Computed values

formula & space group & theory & remark & result \\
\hline
RbIO$_{3}$ (11$\bar{2}$0) (R3m) with an Y$_{2}$O$_{3}$ (110) (Ia$\bar{3}$) overlayer, fit 2 & - & r²SCAN+rVV10 with HSE06 band edges & - & band offset VBM(film) − VBM(substrate) -0.353 eV; band offset CBM(film) − CBM(substrate) 1.74 eV \\
Si (111) (Fd$\bar{3}$m) with a ThO$_{2}$ (111) (Fm$\bar{3}$m) overlayer & - & r²SCAN+rVV10 with HSE06 band edges & - & band offset VBM(film) − VBM(substrate) -4.16 eV; band offset CBM(film) − CBM(substrate) 0.754 eV \\
Ti$_{5}$Si$_{3}$ (0001) (P6$_{3}$/mcm)/Cu (111) (Fm$\bar{3}$m) interface & - & r²SCAN+rVV10 & - & work of separation (WoS) 3.20 J/m²; shortest interfacial contact distance 2.31 Å; contact potential difference -0.491 eV \\
Fm-3m Pd(110) on Pm-3m SrTiO3(110), fit 2 & - & r²SCAN+rVV10 & this method failed a lab check: work of separation & work of separation (WoS) 1.42 J/m² \\
NaInS$_{2}$ (10$\bar{1}$4) (R$\bar{3}$m)/Cu$_{2}$ZnSnS$_{4}$ (001) (I$\bar{4}$) interface & - & r²SCAN+rVV10 & - & work of separation (WoS) 0.785 J/m²; shortest interfacial contact distance 2.30 Å \\
CoAl (110)/SrO-ended SrTiO$_{3}$ (001) interface & - & r²SCAN+rVV10 with HSE06 band edges & - & Φ$_{Bn}$ 1.13 eV \\
V (100) (Im$\bar{3}$m)/Sr$_{2}$TiO$_{4}$ (001) (I4/mmm) interface, fit 2 & - & r²SCAN+rVV10 & this method failed a lab check: work of separation & work of separation (WoS) 1.44 J/m² \\
MgS (100) (Fm$\bar{3}$m)/YAlO$_{3}$ (001) (Pnma) interface & - & r²SCAN+rVV10 & - & work of separation (WoS) 1.13 J/m²; shortest interfacial contact distance 2.02 Å; dipole potential step across the interface 0.0746 eV \\
P63/mmc Cr2AlC(0001) on I4/mmm BaO2(001) & - & r²SCAN+rVV10 with HSE06 band edges & this method failed a lab check: a barrier's change between two metals on one substrate & Φ$_{Bn}$ 3.12 eV; Φ$_{Bp}$ 0.734 eV \\
PbSb$_{2}$O$_{6}$ (10$\bar{1}$1) (P$\bar{3}$1m)/CdS (10$\bar{1}$0) (P6$_{3}$mc) interface & - & r²SCAN+rVV10 & - & work of separation (WoS) 0.651 J/m²; shortest interfacial contact distance 1.64 Å; dipole potential step across the interface 0.195 eV \\
MgF$_{2}$ (110) (P4$_{2}$/mnm) with a LuPO$_{4}$ (100) (I4$_{1}$/amd) overlayer & - & r²SCAN+rVV10 with HSE06 band edges & - & band offset VBM(film) − VBM(substrate) 1.47 eV; band offset CBM(film) − CBM(substrate) 0.128 eV \\
Ba$_{3}$TiS$_{5}$ (001) (I4/mcm)/CuGaO$_{2}$ (01$\bar{1}$2) (R$\bar{3}$m) interface & - & r²SCAN+rVV10 & - & work of separation (WoS) 0.878 J/m²; shortest interfacial contact distance 2.31 Å; dipole potential step across the interface -0.621 eV \\
1L-HfSe$_{2}$ contacted by ZrN (100) & - & r²SCAN+rVV10 with HSE06 band edges & this method failed a lab check: a barrier's change between two contacts, against spectra & Φ$_{Bn}$ 0.135 eV; Φ$_{Bp}$ 1.00 eV \\
PtSe$_{2}$/PtTeSe vdW heterojunction & - & r²SCAN+rVV10 with HSE06 band edges & - & band offset CBM(top layer) − CBM(bottom layer) 0.334 eV \\
SrMg (110) (Pm$\bar{3}$m)/Au (111) (Fm$\bar{3}$m) interface, fit 3 & - & r²SCAN+rVV10 & - & work of separation (WoS) 2.42 J/m²; shortest interfacial contact distance 2.60 Å; contact potential difference -2.27 eV \\
As (0001) (R$\bar{3}$m)/MgGeP$_{2}$ (110) (I$\bar{4}$2d) interface & - & r²SCAN+rVV10 & - & shortest interfacial contact distance 2.37 Å; dipole potential step across the interface 0.124 eV \\
In5P3S3 & Cm & HSE06 with spin-orbit coupling where it matters, over all directions & - & electron effective mass 0.16 m0 \\
BN (0001) (P6$_{3}$/mmc) with an Al$_{4}$C$_{3}$ (0001) (R$\bar{3}$m) overlayer & - & r²SCAN+rVV10 with HSE06 band edges & - & band offset VBM(film) − VBM(substrate) 2.40 eV; band offset CBM(film) − CBM(substrate) -0.976 eV \\
Cr (110)/ZrN (001) interface & - & r²SCAN+rVV10 & - & interfacial cleavage energy 2.55 J/m²; work of adhesion (capped at twice the metal surface energy) 2.55 J/m²; wetting angle 101 deg; interface distance d$_{int}$ 2.40 Å \\
NdPO$_{4}$ (001) (P2$_{1}$/c)/HfGeO$_{4}$ (112) (I4$_{1}$/a) interface & - & r²SCAN+rVV10 & - & work of separation (WoS) 1.87 J/m²; shortest interfacial contact distance 1.92 Å; dipole potential step across the interface -0.571 eV \\
P63/mmc Cr2AlC(0001) on P-3m1 AgScSe2(10-12), fit 3 & - & r²SCAN+rVV10 & this method failed a lab check: work of separation & work of separation (WoS) 2.49 J/m² \\
MoSi$_{2}$/AlSb (001) & - & r²SCAN with HSE06 band edges & this method failed a lab check: a barrier's change between two contacts on one III–V crystal; this method failed a lab check: a barrier's change between two nitrides or other such compounds on Si or Ge & Φ$_{Bn}$ 1.04 eV; Φ$_{Bp}$ 0.527 eV \\
interface of Al$_{0.75}$Ga$_{0.25}$As with In$_{0.125}$Al$_{0.125}$Ga$_{0.75}$As (substrate: GaAs(001)) & - & HSE06 + spin-orbit coupling & - & band offset CBM(second layer) − CBM(first layer) -0.268 eV; band offset VBM(first layer) − VBM(second layer) -0.413 eV; computed bandgap of the first layer 1.96 eV; computed bandgap of the second layer 1.28 eV \\
Y$_{2}$C$_{3}$ (110) (I$\bar{4}$3d)/PbTe (110) (Fm$\bar{3}$m) & - & r²SCAN+rVV10 with HSE06 band edges & this method failed a lab check: a barrier's change between two metals on one substrate & Φ$_{Bp}$ 0.810 eV \\
Ag$_{3}$AsS$_{4}$ (010) (Pmn2$_{1}$)/TlInSe$_{2}$ (100) (I4/mcm) interface & - & r²SCAN+rVV10 & - & work of separation (WoS) 0.351 J/m²; shortest interfacial contact distance 2.83 Å; dipole potential step across the interface 0.186 eV \\
Pt (111) (Fm$\bar{3}$m)/C (110) (Fd$\bar{3}$m) interface, fit 3 & - & r²SCAN+rVV10 & - & shortest interfacial contact distance 2.06 Å \\
interface of LaScO$_{3}$ with La$_{0.5}$Bi$_{0.5}$LuO$_{3}$ (substrate: La$_{0.5}$Bi$_{0.5}$LuO$_{3}$(001)) & - & a dielectric-dependent hybrid + spin-orbit coupling & - & band offset VBM(first layer) − VBM(second layer) -0.657 eV; computed bandgap of the first layer 5.95 eV; computed bandgap of the second layer 3.99 eV \\
CuPd (110)/TaC (001) interface & - & r²SCAN+rVV10 & - & interfacial cleavage energy 2.86 J/m²; work of adhesion (capped at twice the metal surface energy) 2.86 J/m²; wetting angle 62.4 deg; interface distance d$_{int}$ 2.22 Å \\
interface of SrSnO$_{3}$ with PbZr$_{0.75}$Ti$_{0.25}$O$_{3}$ (substrate: CaZrO$_{3}$(001)) & - & a dielectric-dependent hybrid + spin-orbit coupling & this method failed a lab check: barrier for electrons & band offset CBM(second layer) − CBM(first layer) 0.131 eV \\
TiSi$_{2}$ (010) (Fddd)/InAs (110) (F$\bar{4}$3m) & - & r²SCAN+rVV10 with HSE06 band edges & this method failed a lab check: a barrier's change between two metals on one substrate & Φ$_{Bn}$ -0.392 eV; Φ$_{Bp}$ 0.683 eV \\
Al with Sn in solid solution (650 K) & - & DFT (r2SCAN) & - & ΔG$_{seg}$ at grain boundaries -0.686 eV; segregation energy at the most favorable site -0.892 eV; solute misfit volume 11.1 Å^3 \\
TiO (001) (C2/m)/RbLaO$_{2}$ (0001) (R$\bar{3}$m) & - & r²SCAN+rVV10 with HSE06 band edges & this method failed a lab check: a barrier's change between two metals on one substrate & Φ$_{Bn}$ 4.04 eV; Φ$_{Bp}$ 0.705 eV \\